| Formula | Symmetry | Functional | Room-temperature resistivity [uOhm cm] |
|---|---|---|---|
| orthorhombic intermetallic SrPd2Ga5 | No. 71 | r²SCAN | 24 |
| tetragonal Rh2YB2C | No. 139 | r²SCAN | 18 |
| rhombohedral intermetallic Sc4PdPt2Zn | No. 166 | r²SCAN | 27 |
| rhombohedral Sr2N (strontium subnitride) | No. 166 | r²SCAN | 8 |
| CaCu5-type Fe5Y | - | GGA-PBEsol | 17 |
| tetragonal intermetallic TaNb2Sn | No. 131 | r²SCAN | 130 |
| orthorhombic Nb7B4C4 | No. 71 | r²SCAN | 28 |
| tetragonal cobalt palladium phosphide (CoPdP) | No. 129 | r²SCAN | 24 |
| orthorhombic Y3SiTe2 | No. 71 | r²SCAN | 25 |
| cubic intermetallic Sr2Ca6Ir | No. 225 | r²SCAN | 26 |
| monoclinic scandium sulfide (Sc3S4) | No. 12 | r²SCAN | 33 |
| tetragonal intermetallic CaTaIr2Al | No. 119 | r²SCAN | 44 |